Calculated properties

## orthorhombic Ag3Cd3Sn2 [Pmm2], gallium-for-tin substitution (Ga_Sn) (12-fold site), 12.5% Ga
DFT-PBEsol results
lattice constant a: 4.687 Å
lattice constant b: 6.013 Å
lattice constant c: 5.751 Å
mean distance from the doped site to its 12 nearest neighbours: 3.003 Å
change in volume per atom: -1.948 %

## rhombohedral LaSc2BiO6 [R3], neutral bismuth self-interstitial (Bi_i), 30-atom cell
DFT-PBEsol results
largest shift of a host atom: 2.158 Å

## Ga6P3Sb2As [P1], Cd substituting for Ga (site 1 of 3), 1 in 18
r²SCAN+D4 results
remark: doubtful: it includes the strain energy of another functional's geometry
substitution energy: 1.05 eV

## La2CuAl7 [P4mm], Ba substituting for La (next to 16 Al), 25% Ba
DFT-PBEsol results
density of states within about 0.4 eV of the Fermi level: 0.323 states/eV per atom